aluminum arsenide Al6As in R-3m, substitutional germanium on the aluminum site (next to 5 Al and 1 As), with 2.08% germanium by r2SCAN meta-GGA (remark: doubtful: the average over energy may be far from the value at the Fermi level itself, and can even change the other way) → electronic density of states near the Fermi level (within about 0.4 eV) 0.278 states/eV per atom
tantalum oxide Ta2O5 in Cmmm, (010)-oriented surface, 19.5 Å slab by DFT (PBEsol) → surface energy γ 0.74 J/m^2
La2GaAl2As in Imm2 by DFT (PBEsol) → formation energy -0.75 eV atom⁻¹
indium gallium aluminum phosphide InGaAlP3 in Imm2, (010)-oriented surface, 4.0 Å slab by HSE06@PBE → electron affinity (EA) 3.51 eV
hafnium niobium nitride HfNbN2 in P3m1 by DFT (PBEsol) → electronic density of states near the Fermi level (within about 0.4 eV) 0.347 states/eV per atom
Si6CSnGe4 in Cm by GFN1-xTB (tight binding) → G_H 36.93 GPa, Young's modulus (Voigt–Reuss–Hill average) 96.72 GPa, maximum zone-centre phonon frequency ω_max of the modelled cell 576.4 cm⁻¹
(111) face-centered cubic Au surface, 21.6 Å slab by CHGNet 0.3.0 (machine-learned potential) → surface energy γ 0.36 J/m^2 [experimental value: Au (Fm-3m): mean surface energy 1.35 J/m² (solid-vapor)]
RePtS2Te2 in Imm2, (110) surface, 5.1 Å film by DFT (PBEsol) → E_vac − E_F 4.92 eV
AlGa2N3 in Imm2, (100) surface, 4.7 Å film by DFT (PBEsol) → electron affinity (EA) 4.11 eV
Sn2GeSi3N8 in Pm by PBE+D3 (remark: doubtful: it includes the strain energy of another functional's geometry) → formation energy -0.37 eV atom⁻¹
(11-20) K2ClI surface in R-3m, 6.8 Å slab by WC → IP 4.92 eV
(010) Cd2Zn2Se3Te surface in Cm, 4.2 Å slab by PBE0@PBE → IP 6.79 eV
defect chalcopyrite ZnGa2S4, substitutional chlorine on the sulfur site, 1 out of 20 by DFT (PBEsol) → substitution energy E_sub 1.27 eV
beta-GaS in P6_3/mmc, freestanding sheet, 3 monolayers by DFT-LDA → reciprocal of the direction-averaged inverse hole effective mass 5.523 m_0
(11-20) AgGaSbCl surface in R3m, 4.4 Å slab by DFT (PBE) → IP 5.48 eV
(11-20) intermetallic CoNiCu surface in P3m1, 3.7 Å slab by DFT (PBEsol) → E_vac − E_F 4.53 eV
PdPtAsI in R3m by PBE+D3(BJ) → lattice constant a 3.963 Å, lattice parameter c 18.48 Å, D_calc 9.976 g/cm³, mean NN distance 2.558 Å, mean spacing of neighbouring layers 6.159 Å
yttrium boride YB4 in P4/mbm by r2SCAN meta-GGA → electronic density of states near the Fermi level (within about 0.4 eV) 0.101 states/eV per atom
Cd3Hg3SSe5 in P3m1, neutral sulfur self-interstitial, 36-atom host supercell, chemical potentials taken from the elemental phases by DFT-LDA (remark: doubtful: it includes the strain energy of another functional's geometry) → defect formation energy 0.82 eV
GeSn2SiO8 in Imm2 by PBE0@PBE → calculated energy gap 3.88 eV
(010) GeSiN2O surface in Cc, 8.4 Å slab by DFT-LDA → calculated lowest direct bandgap 2.364 eV
ScGe2SbTe5 in P3m1, neutral antimony antisite on the germanium site (site 2 of 2), 36-atom supercell by rVV10 → calculated largest gap near E_F 0.269 eV, calculated ε(lowest unoccupied) − ε(highest occupied) 0.000 eV
titanium iridium silicide TiIrSi2 in Pmn2_1, (100)-oriented surface, 5.9 Å slab by DFT (PBE) → E_vac − E_F 4.63 eV
W2Se3Te in P2_1/m by optB86b-vdW → m_e* 0.55 m_0